Compound; Symmetry; System; Functional; Result
LaUTe2; P4/mmm; -; r²SCAN; "density 7.99 g/cm^3; energy of cohesion 4.86 eV per atom; N(EF) 0.685 per eV per atom"
CsSb4O6I; P6/mmm; -; r2SCAN+rVV10; calculated bandgap 2.8 eV
Sr2BiF; P4/mmm; -; r2SCAN+rVV10; average volume per atom 30 A^3/atom
BaSn2H; P3m1; (01-11) face; r2SCAN+rVV10; surface energy γ 0.4 J/m2
ThIr; Cmcm; (010) face; GGA-PBE; surface energy γ 1.0 J/m2
CsIr2PS; I4mm; -; GGA-PBE; magnetization M 0.0 μB per atom
Ca2RuH6; Fm-3m; -; r2SCAN+rVV10; ΔHf -0.7 eV per atom
B(C(C(F)(F)F)C(F)(F)F)(N(C)CC(F)(F)F)2, 450 °C; -; -; B3LYP-D3(BJ) saddle energies with OrbMol vibrations in transition-state theory; log₁₀ of the selectivity S for oxide 2.99
Pd/Pd(100) at 450 K and 0.02 ML/s; -; -; PBE hop and exchange barriers with kinetic Monte Carlo; share of atoms swapped into the seed layer 0.0 %
BaPa2Ir3; Cmcm; -; r²SCAN; magnetization M 0.0 μB per atom
Pd3Au/Pd(111) at +0.5% strain, 250 °C; -; -; VASP (RPBE); "lowest ΔE for place exchange with the second layer 0.36 eV; ΔE_ads(CO) -1.61 eV; ν(M–CO) of atop CO 434 cm-1; stretching frequency ν(C–O) for top-site CO 2066 cm-1"
MgSnI4; P-3m1; -; G₀W₀@r2SCAN; calculated G0W0 band gap 3.26 eV
Rh2CdGe; P4/mmm; -; r²SCAN; average volume per atom 15 A^3/atom
TlCuBeSe2; Cmme; (010) face; HSE06, with the vacuum from r2SCAN+rVV10; "ionization energy I from DFT-HSE06 3.96 eV; hybrid-functional (HSE06) electron affinity at the most stable facet 2.38 eV"
Ba3Si4; Immm; -; GGA-PBE; magnetization M 0.0 μB per atom
IrPtSi3; Pnma; -; r²SCAN; "density 10.16 g/cm^3; ΔE vs. competing phases 104 meV atom⁻¹; energy of cohesion 5.89 eV per atom; N(EF) 0.30 per eV per atom"
K2HgCl2F2; I4/mmm; -; r²SCAN; "mh* along the heaviest direction 38.48 m0; splitting between the top two valence bands at the VBM 0.20 eV; closest approach in energy of the next band to the lowest conduction band in the vicinity of the CBM 3.81 eV; smallest energy separation to the next band among states near the valence band maximum 0.20 eV"
TiSiS; P4/nmm; -; r²SCAN; ΔHf -1.1 eV per atom
BaPd2; P6/mmm; -; GGA-PBE; average volume per atom 27 A^3/atom
MgZr2N3; Immm; -; r²SCAN; "density 5.94 g/cm^3; ΔE vs. competing phases 14 meV atom⁻¹; energy of cohesion 6.30 eV per atom; N(EF) 0.20 per eV per atom"
potassium dihydrogen vanadate; Fdd2; -; r²SCAN; "density 2.41 g/cm^3; ΔE vs. competing phases 18 meV atom⁻¹; energy of cohesion 4.66 eV per atom"
GaSb subjected to a strain of −1.2%; -; -; VASP (mBJ); "band-to-band radiative recombination coefficient B 1.47 10⁻¹⁰ cm³/s; log10(direct Auger coefficient Cn) -31.29 cm⁶/s; energy offset of the lowest satellite valley (X or L) 0.0794 eV"
Hf3Te2; I4/mmm; -; r2SCAN+rVV10; magnetization M 0.0 μB per atom
CsLaPt4; R-3m; -; r2SCAN+rVV10; "density 13.94 g/cm^3; ΔE vs. competing phases 72 meV atom⁻¹; energy of cohesion 5.58 eV per atom; N(EF) 0.49 per eV per atom"